Calculated properties

We ran LAK on r2SCAN geometries on an O atom (bonded to 3 In; to 3 In and 1 Zn without the defect; 2.72 Å from the defect) at an O vacancy holding one H (charge -1; as H on metal; the missing O was bonded to 1 In, 2 Ga and 1 Zn; nearest metals Ga at 1.9 Å, Ga at 2.2 Å, In at 2.3 Å, Ga at 2.9 Å and Zn at 3.0 Å) in low-density amorphous InGaZnO4 (4.75 g/cm³) (remark: such values missed their lab check; a learned potential made the glass; metals trap two of the electrons, and in HSE06 such forms are almost never as stable as charge +1) and found that its electric quadrupole coupling constant C_Q of the O-17 nucleus is -2.52 MHz.